DFT results

Within r²SCAN-D4/SMD//B3LYP-D4, the reaction in water of the H2F3⁻ anion with the silicon nitride model compound Si(NH2)2(OH)-NH2 to break the Si–N bond (3 extra explicit H2O, [etchant] = 1 M, associative alternative to the lowest pathway found) (remark: this method missed its lab check; ωB97M-V's Si-N barriers are far below those from measured etch rates) is found to have a largest free energy barrier at 25 °C measured from the reactants or any preceding minimum of 33.5 kJ/mol.
Within HSE06 (relaxed in HSE06), chlorine substituting for oxygen in amorphous InGaZnO4 (O site originally coordinated by Zn (1.91 Å) and three In (2.16, 2.16 and 2.29 Å)) (remark: a learned potential made the glass; not checked against measurements; one site in one model; one of its charges may have a lower form) is found to have a (+1/-1) CTL below the CBM of -0.97 eV.
Within HSE06 on r²SCAN geometries, an H atom (of a hydroxyl; nearest O at 0.969 and 1.99 Å; its O has Ga at 1.96 Å (which has 5 O), Zn at 2.06 Å (3 O)) at interstitial H (charge -1; as a hydroxyl; nearest metals Zn at 2.5 Å, Ga at 2.5 Å, Ga at 2.6 Å, Zn at 2.9 Å and Ga at 3.1 Å) in non-crystalline In–Ga–Zn oxide with [In]:[Ga]:[Zn] = 1:2:1 (remark: such values missed their lab check, which had only other elements; a learned potential made the glass; it may ionize in a larger cell; metals trap two of the electrons, and in HSE06 such forms are almost never as stable as charge +1; includes a lasting rearrangement of the glass) is found to have a nuclear quadrupole coupling constant C_Q of ²H of 0.283 MHz and a η_Q of 0.02.
Within r²SCAN on HSE06 geometries, a pair made of substitutional N on the O site and substitutional Y on the Zr site in HZO (HfZrO4) [Pc] (polar orthorhombic phase, Hf and Zr in alternate (001) planes, charge +1, spin 1/2, on the O site with 2 Hf and 1 Zr at a mean 2.11 Å, about C1 symmetry, nucleus: Zr with 7 O at 1.99 to 2.26 Å, 2.99 Å from the atom with the most spin) (remark: the isotropic part lacks core polarization; in a test radical the isotropic part was over 25% off the all-electron value) is found to have a ⁹¹Zr dipolar hyperfine term T (A∥ = a_iso + 2T) of -1.36 MHz.
Within RPBE on rescaled r²SCAN geometries, an unsupported nanowire of diameter 1.36 nm with its axis along [100], made of orthorhombic titanium disilicide (TiSi2) [Cmcm] (36-atom Ti12Si24 repeat unit) (remark: this method missed its lab check on elements' work functions) is found to have a WF of 4.52 eV.
the reaction Ir(acac)2* + O* → Ir(acac)* + CH3C(O)2CHC(CH3)O* on Ir(100) (acac: acetylacetonate) was studied in optB88-vdW//rev-vdW-DF2 (remark: the same calculation in rev-vdW-DF2 missed its lab check; the saddle is only one stage's, and another may be higher; the barrier may be too low, as DFT didn't follow the whole path; the barrier may be far too high, as the path may not begin at the reactant's lowest pose; DFT didn't follow the whole path; the saddle is mainly another motion than the bond's breaking), where its activation energy relative to the separately adsorbed reactants equals 1.22 eV.
Within r²SCAN+rVV10//rev-vdW-DF2, the reaction OH* → H* + O* on Al/Rh-terminated RhAl(110) precovered with 5.9 Al(CH3) per nm² (1.01 nm² cell) (remark: not checked against measurements; the surface itself rearranges; an adsorbed state may be short-lived) is found to have a reaction energy with each species adsorbed separately of 1.18 eV.
A C atom (bonded to 3 H and N; C-N 1.50 Å; one of 2 alike) of intact adsorbed SiMe2(NMe2)2 on pristine monoclinic HfO2(001) (0.95 nm⁻² coverage) was studied in r²SCAN ΔSCF on r²SCAN+rVV10 geometries (remark: its lab check passed, but had no case like this; the surface is metastable, as it has a lower form; a bond of the surface opens), where its C 1s binding energy (referenced to the vacuum level of the adsorbate-free surface, calibrated to one measured line) equals 291.26 eV.
Within optB88-vdW//rev-vdW-DF2, the reaction AlH3(N(CH3)3)* → AlH2(N(CH3)3)* + H* on Al-terminated Al3Ta(110) precovered with 7.2 Br per nm² (lateral cell area: 1.4 nm²) (remark: the same calculation in rev-vdW-DF2 missed its lab check on clean surfaces' barriers; the layer has a lower arrangement that the search missed; the surface itself rearranges; may include a further rebuilding of the surface; it binds differently on the clean surface; the clean surface's value is doubtful) is found to have a transition-state destabilization relative to the clean surface, both energies referenced to the gas (positive = less stable) of 1.15 eV.
A Zn atom (bonded to 4 O; 3.76 Å from the defect) at an O vacancy (charge +2; the missing O was bonded to 1 Ga and 3 Zn; nearest metals Zn at 2.1 Å, Zn at 2.3 Å, Ga at 2.9 Å, Zn at 2.9 Å and Zn at 3.4 Å) in amorphous In-Ga-Zn oxide (In:Ga:Zn = 1:1:2) was studied in HSE06 on r²SCAN geometries (remark: such values missed their lab check; a learned potential made the glass), where its ⁶⁷Zn NMR quadrupolar coupling parameter C_Q equals -19.6 MHz.
Within ωB97M-V/SMD//B3LYP-D4, the second transition state in the aqueous cleavage of the Si-O bond of SiF3-OSiH3 (a cluster model of SiO2) by water (6 further explicit waters, in pure water, associative path; at this point: H transfer) is found to have a WBI(Si–O_leaving) of 0.67, an IAO partial charge of the central Si of 2.02 e and a leaving-oxygen IAO charge of -1.01 e.
Within transition-state theory on HSE06-D3(BJ)//r²SCAN+rVV10 with a ωB97M-V cluster correction, the reaction O-BH2* + NH3 → O-BH(NH2)* + H2 (co-reactant's ligand exchange; following O-H* + BH3 → O-BH2* + H2; the grafted B is bonded to one O of the surface) on α-cristobalite SiO2(101) slab with 4.9 single Si–OH groups per square nanometer of surface (lateral cell size 1.63 nm²) (remark: r2SCAN+rVV10 missed its lab check on barriers) is found to have a log10 of the barrier-crossing rate in s⁻¹ per vacant site from the gas phase at 300 °C and 1 Torr of 0.4, a log10 of the barrier-crossing rate in s⁻¹ per vacant site from the gas phase at 400 °C and 1 Torr of 0.4, a log10(k_f/s⁻¹) at 100 °C starting from the adsorbed pre-reaction complex of -3.3, a log10(k_f/s⁻¹) at 200 °C starting from the adsorbed pre-reaction complex of 0.0, a log10(k_f/s⁻¹) at 300 °C starting from the adsorbed pre-reaction complex of 2.1 and a log10(k_f/s⁻¹) at 400 °C starting from the adsorbed pre-reaction complex of 3.6.